Computed values

formula	case	theory	result
gaseous TiCp(OH)	name: (cyclopentadienyl)(hydroxo)titanium	ωB97M-V//ωB97X-D3(BJ)	2S+1 (ground state) 3
neutral Mo atom interacting with a neutral Tc atom in vacuum	lowest electronic state found	scalar-relativistic r2SCAN	energy of the highest occupied orbital at an internuclear distance of 0.7 Å -3.59 eV; energy of the highest occupied orbital at an internuclear distance of 0.8 Å -3.40 eV; energy of the highest occupied orbital at an internuclear distance of 0.9 Å -3.21 eV; energy of the highest occupied orbital at an internuclear distance of 1 Å -3.23 eV; energy of the highest occupied orbital at an internuclear distance of 1.1 Å -3.26 eV; energy of the highest occupied orbital at an internuclear distance of 1.2 Å -3.23 eV